[PET-OMat-S (machine-learned potential)] ZrTa2Mo (space group P4/mmm): incompressibility = 151 GPa
[DFT-r2SCAN] MgHg2Sn2Se5 (magnesium mercury tin selenide) (space group No. 160): calculated density = 7.179 g/cm^3, mean nearest-neighbour distance = 2.863 angstrom, lattice constant a = 4.102 angstrom, mean distance between the mercury site and the 6 closest atoms = 2.904 angstrom
[DFT-r2SCAN] Fe2Zn2Ge (iron zinc germanide) (space group No. 164): V/N = 14.7 Å^3/atom
[DFT-r2SCAN] ScPt5P (scandium platinum phosphide) (space group No. 123): V/N = 15.5 Å^3/atom
[r2SCAN+SOC] Fr4Br3I (space group No. 65): theoretical VBM–CBM gap = 3.84 eV
[r2SCAN+D3(BJ)] Sn2HfS3Se3 (space group No. 156) (remark: without LO-TO splitting): highest-frequency Γ mode without LO–TO splitting = 334 1/cm
[HSE06+D3(BJ)] ZrTiSe2Te2 (space group No. 156) (remark: without LO-TO splitting): highest-frequency Γ mode without LO–TO splitting = 308 1/cm
[DFT-r2SCAN] ScZr4 (space group I4/m): ρ0λ along c = 8.707 10⁻¹⁶ Ω m²